First-principles data

We ran HSE06 hybrid DFT on Sn2TeI2 (No. 166) and found that its theoretical bandgap in the monolayer limit is 1.51 eV.